Calculated properties

Crystal & Case & Functional & Remark & Result \\
\hline
gaseous MoCl2(NMe2) & name: dichloro(dimethylamido)molybdenum & G0W0@ωB97X-D3(BJ)//ωB97X-D3(BJ) & not checked against measurements & binding energy of occupied level 13 counted down from the HOMO, degenerate levels counted once 13.2 eV; binding energy of occupied level 14 counted down from the HOMO, degenerate levels counted once 14.2 eV; binding energy of occupied level 15 counted down from the HOMO, degenerate levels counted once 14.9 eV; binding energy of occupied level 16 counted down from the HOMO, degenerate levels counted once 16.2 eV; binding energy of occupied level 17 counted down from the HOMO, degenerate levels counted once 16.5 eV; binding energy of occupied level 18 counted down from the HOMO, degenerate levels counted once 16.8 eV \\
gaseous WCl5(NMe3) & name: pentachloro(trimethylamine)tungsten & G0W0@ωB97X-D3(BJ)//ωB97X-D3(BJ) & not checked against measurements & binding energy of occupied level 13 counted down from the HOMO, degenerate levels counted once 13.6 eV; binding energy of occupied level 14 counted down from the HOMO, degenerate levels counted once 13.7 eV; binding energy of occupied level 15 counted down from the HOMO, degenerate levels counted once 13.9 eV; binding energy of occupied level 16 counted down from the HOMO, degenerate levels counted once 14.1 eV; binding energy of occupied level 17 counted down from the HOMO, degenerate levels counted once 14.1 eV; binding energy of occupied level 18 counted down from the HOMO, degenerate levels counted once 14.9 eV \\
gaseous YCl2(OSiMe3) & name: dichloro(trimethylsiloxo)yttrium & G0W0@ωB97X-D3(BJ)//ωB97X-D3(BJ) & not checked against measurements & binding energy of occupied level 13 counted down from the HOMO, degenerate levels counted once 23.0 eV; binding energy of occupied level 14 counted down from the HOMO, degenerate levels counted once 23.7 eV; binding energy of occupied level 15 counted down from the HOMO, degenerate levels counted once 28.6 eV; binding energy of occupied level 16 counted down from the HOMO, degenerate levels counted once 33.7 eV \\
gaseous TeO2Cl & name: chlorodioxotellurium & G0W0@ωB97X-D3(BJ)//ωB97X-D3(BJ) & not checked against measurements & binding energy of occupied level 13 counted down from the HOMO, degenerate levels counted once 15.3 eV; binding energy of occupied level 14 counted down from the HOMO, degenerate levels counted once 15.7 eV; binding energy of occupied level 15 counted down from the HOMO, degenerate levels counted once 20.0 eV; binding energy of occupied level 16 counted down from the HOMO, degenerate levels counted once 25.9 eV; binding energy of occupied level 17 counted down from the HOMO, degenerate levels counted once 28.8 eV; binding energy of occupied level 18 counted down from the HOMO, degenerate levels counted once 29.5 eV \\
gaseous FeH(CO)2 & name: dicarbonylhydridoiron & G0W0@ωB97X-D3(BJ)//ωB97X-D3(BJ) & not checked against measurements; a ground state's spin is unsure & binding energy of occupied level 13 counted down from the HOMO, degenerate levels counted once 16.6 eV; binding energy of occupied level 14 counted down from the HOMO, degenerate levels counted once 19.7 eV; binding energy of occupied level 15 counted down from the HOMO, degenerate levels counted once 35.7 eV \\
gaseous SiCl2(NMe2)2 & name: dichlorobis(dimethylamino)silane & G0W0@ωB97X-D3(BJ)//ωB97X-D3(BJ) & - & binding energy of occupied level 13 counted down from the HOMO, degenerate levels counted once 16.5 eV; binding energy of occupied level 14 counted down from the HOMO, degenerate levels counted once 17.6 eV \\
gaseous Ir(acac)(CO)2 & name: (acetylacetonato)dicarbonyliridium & G0W0@ωB97X-D3(BJ)//ωB97X-D3(BJ) & not checked against measurements & binding energy of occupied level 13 counted down from the HOMO, degenerate levels counted once 14.9 eV; binding energy of occupied level 14 counted down from the HOMO, degenerate levels counted once 15.3 eV; binding energy of occupied level 15 counted down from the HOMO, degenerate levels counted once 15.4 eV; binding energy of occupied level 16 counted down from the HOMO, degenerate levels counted once 15.6 eV; binding energy of occupied level 17 counted down from the HOMO, degenerate levels counted once 15.7 eV; binding energy of occupied level 18 counted down from the HOMO, degenerate levels counted once 15.9 eV \\
gaseous MoO(Me-amd) & name: (N,N'-dimethylacetamidinato)oxomolybdenum & G0W0@ωB97X-D3(BJ)//ωB97X-D3(BJ) & not checked against measurements & binding energy of occupied level 13 counted down from the HOMO, degenerate levels counted once 12.6 eV; binding energy of occupied level 14 counted down from the HOMO, degenerate levels counted once 12.6 eV; binding energy of occupied level 15 counted down from the HOMO, degenerate levels counted once 14.1 eV; binding energy of occupied level 16 counted down from the HOMO, degenerate levels counted once 14.5 eV; binding energy of occupied level 17 counted down from the HOMO, degenerate levels counted once 14.9 eV; binding energy of occupied level 18 counted down from the HOMO, degenerate levels counted once 15.2 eV \\
gaseous AlCpCl & name: chloro(cyclopentadienyl)aluminium & G0W0@ωB97X-D3(BJ)//ωB97X-D3(BJ) & not checked against measurements & binding energy of occupied level 13 counted down from the HOMO, degenerate levels counted once 24.0 eV; binding energy of occupied level 14 counted down from the HOMO, degenerate levels counted once 27.9 eV \\
gaseous CoCl(tmeda) & name: chloro(tetramethylethylenediamine)cobalt & G0W0@ωB97X-D3(BJ)//ωB97X-D3(BJ) & not checked against measurements & binding energy of occupied level 13 counted down from the HOMO, degenerate levels counted once 9.9 eV; binding energy of occupied level 14 counted down from the HOMO, degenerate levels counted once 10.0 eV; binding energy of occupied level 15 counted down from the HOMO, degenerate levels counted once 10.0 eV; binding energy of occupied level 16 counted down from the HOMO, degenerate levels counted once 10.5 eV; binding energy of occupied level 17 counted down from the HOMO, degenerate levels counted once 11.1 eV; binding energy of occupied level 18 counted down from the HOMO, degenerate levels counted once 11.3 eV \\
gaseous ReF6 & name: rhenium hexafluoride & G0W0@ωB97X-D3(BJ)//ωB97X-D3(BJ) & not checked against measurements & binding energy of occupied level 13 counted down from the HOMO, degenerate levels counted once 38.2 eV \\
gaseous 1,4-C6H4F2 & name: 1,4-difluorobenzene & G0W0@ωB97X-D3(BJ)//ωB97X-D3(BJ) & - & binding energy of occupied level 13 counted down from the HOMO, degenerate levels counted once 18.7 eV \\